Computed values

Task: estimate the PBEsol result for HgBaS2 in C2/m, monoclinic.
Answer: formation energy from the elements -1.14 eV atom⁻¹

Q: What does r2SCAN give for GaAgSi2As4 in I-4, tetragonal?
A: The formation energy from the elements is -0.14 eV atom⁻¹.

Task: estimate the r2SCAN result for Cs3Ge in C2.
Answer: formation energy from the elements -0.12 eV atom⁻¹

Q: What does r²SCAN+U give for Ti5B12O26 in C2, monoclinic?
A: The formation energy from the elements is -2.77 eV atom⁻¹.

Q: What does r2SCAN give for K2BeSi4 in Pmmn?
A: The formation energy from the elements is 0.04 eV atom⁻¹.

Q: What does r²SCAN+U give for Ti2WO6 in Cm?
A: The formation energy from the elements is -2.85 eV atom⁻¹.

Q: What does r²SCAN+U give for NiCs5O4 in Pbca, orthorhombic?
A: The formation energy from the elements is -1.20 eV atom⁻¹.

Task: estimate the r²SCAN+rVV10 result for NF3 in P-3, trigonal.
Answer: formation energy from the elements -0.56 eV atom⁻¹

Task: estimate the HSE06 result for Nb7TaLi8O24 in R3, rhombohedral.
Answer: formation energy from the elements -2.68 eV atom⁻¹

Task: estimate the r2SCAN result for TlSbS2 in P-1.
Answer: formation energy from the elements -0.41 eV atom⁻¹

Task: estimate the r2SCAN result for Al4Be3LiB4 in P-43m, cubic.
Answer: formation energy from the elements -0.07 eV atom⁻¹

Task: estimate the r2SCAN result for Li3B5O8(OH)2 in P41212.
Answer: formation energy from the elements -2.37 eV atom⁻¹
Experimentally, Li3B5O8(OH)2 (I) has a formation enthalpy of -4724.1 kJ/mol.

Q: What does r2SCAN give for Sc3TeSe in P63mc, hexagonal?
A: The formation energy from the elements is -1.20 eV atom⁻¹.

Task: estimate the optB86b-vdW result for GeSe in C2/m, monoclinic.
Answer: formation energy from the elements -0.24 eV atom⁻¹
In experiments on GeSe (Pnma), the formation enthalpy is -50.3 kJ/mol (298.15 K).

Q: What does r²SCAN+rVV10 give for HfC2N4 in Pnnm, orthorhombic?
A: The formation energy from the elements is -0.60 eV atom⁻¹.

Q: What does r2SCAN give for Ba2Pd in Fd-3m?
A: The formation energy from the elements is -0.45 eV atom⁻¹.

Task: estimate the r²SCAN+rVV10 result for Lu3Sb2Te3 in I4/mmm.
Answer: formation energy from the elements -1.22 eV atom⁻¹

Q: What does r2SCAN give for Al4CuMg in P4/mmm, tetragonal (spin polarization neglected)?
A: The formation energy from the elements is -0.05 eV atom⁻¹.

Task: estimate the r²SCAN+rVV10 result for LiTi4Ru6SnSb3 in R3m (no spin).
Answer: formation energy from the elements -0.61 eV atom⁻¹

Task: estimate the r2SCAN result for Ga5Co6Ti in Cmmm, orthorhombic.
Answer: formation energy from the elements -0.29 eV atom⁻¹

Q: What does r²SCAN+rVV10 give for ZnSi2S in R3m, rhombohedral?
A: The formation energy from the elements is -0.37 eV atom⁻¹.

Q: What does r²SCAN+rVV10 give for InSb2S4I in C2/m, monoclinic?
A: The formation energy from the elements is -0.46 eV atom⁻¹.

Q: What does r²SCAN+rVV10 give for BaTe3 in P-421m, tetragonal?
A: The formation energy from the elements is -1.08 eV atom⁻¹.

Q: What does r2SCAN give for BeTl2SiS4 in C2, monoclinic?
A: The formation energy from the elements is -0.80 eV atom⁻¹.

Task: estimate the r2SCAN result for Cu3Sn in I4/mmm.
Answer: formation energy from the elements 0.07 eV atom⁻¹
In experiments on Cu3Sn (phase not stated), the formation enthalpy is -30.1 kJ/mol.

Q: What does r²SCAN+rVV10 give for NaSn2S4 in Fd-3m?
A: The formation energy from the elements is -0.64 eV atom⁻¹.

Task: estimate the r²SCAN+rVV10 result for BiRhMg in Pnma, orthorhombic.
Answer: formation energy from the elements -0.24 eV atom⁻¹

Q: What does r2SCAN give for AlLiSiS4 in I222, orthorhombic?
A: The formation energy from the elements is -1.13 eV atom⁻¹.

Task: estimate the r²SCAN+rVV10 result for Ag2BeSiTe4 in I-4.
Answer: formation energy from the elements -0.17 eV atom⁻¹

Task: estimate the r²SCAN+rVV10 result for PtHgZn in Pmmm.
Answer: formation energy from the elements -0.26 eV atom⁻¹

Q: What does r²SCAN+U give for MnTl3O4 in P63, hexagonal?
A: The formation energy from the elements is -1.14 eV atom⁻¹.

Q: What does r2SCAN give for C14H3F4 in P-6?
A: The formation energy from the elements is -0.54 eV atom⁻¹.